| Formula | System | Functional | Remark | Result |
|---|---|---|---|---|
| freestanding (110)-oriented HfO2 thin film 4 cation layers thick, cut from the ferroelectric orthorhombic Pca2_1 phase | bare slab, polar direction along c | HSE06 on r²SCAN+rVV10 geometries | not checked against measurements; the k-mesh can miss a band edge | electron affinity (from the bulk band edge, mean of both faces) 0.76 eV |
| a free-standing (011) film of 5 cation layers cut from monoclinic (P21/c) ZrO2 | bare | HSE06 on r²SCAN+rVV10 geometries | not checked against measurements; the k-mesh can miss a band edge | electron affinity (from the bulk band edge, face with the higher vacuum level) 2.17 eV; electron affinity (from the bulk band edge, face with the lower vacuum level) 1.77 eV |
| slab model of the monoclinic Hf0.5Zr0.5O2 (-101) surface (P21/c, free-standing, 6 cation layers) | interleaved Hf and Zr atomic planes, adsorbate-free | r²SCAN+rVV10 | not checked against measurements; the k-mesh can miss a band edge | electron affinity (from the bulk band edge, mean of both faces) 2.53 eV |